At the r2SCAN+rVV10 level, BNO4 in P212121 shows a mass per unit volume of 2.03 g cm⁻³ and a cohesive energy of 4.90 eV per atom. At the r2SCAN level, YCoCH in P42/mmc shows a mass per unit volume of 5.87 g cm⁻³, a cohesive energy of 5.05 eV per atom and a total density of states (TDOS) at EF of 0.151 per eV per atom. At the r2SCAN level, CrAg2Si in I4/mmm shows a mass per unit volume of 7.69 g cm⁻³, an E_hull (compound itself excluded from the hull) of 200 meV/atom, a cohesive energy of 3.39 eV per atom and a total density of states (TDOS) at EF of 0.39 per eV per atom. At the r2SCAN+rVV10 level, InFeSe3 in P3m1 shows a mass per unit volume of 5.46 g cm⁻³ and a cohesive energy of 3.60 eV per atom. According to r2SCAN, ZrZnBa2S5 in P-1 has a mass per unit volume of 4.30 g cm⁻³, an E_hull (compound itself excluded from the hull) of 53 meV/atom and a cohesive energy of 4.79 eV per atom. According to r2SCAN+U, BiNiO3 in R3 has a mass per unit volume of 8.52 g cm⁻³ and an E_hull (compound itself excluded from the hull) of 37 meV/atom. At the r2SCAN level, Mn4As3 in C2/m shows a mass per unit volume of 6.16 g cm⁻³, an E_hull (compound itself excluded from the hull) of 23 meV/atom, a cohesive energy of 3.49 eV per atom and a total density of states (TDOS) at EF of 0.28 per eV per atom. At the r2SCAN level, Zr3VB8 in P6/mmm shows a mass per unit volume of 5.91 g cm⁻³, an E_hull (compound itself excluded from the hull) of 33 meV/atom, a cohesive energy of 6.90 eV per atom and a total density of states (TDOS) at EF of 0.22 per eV per atom.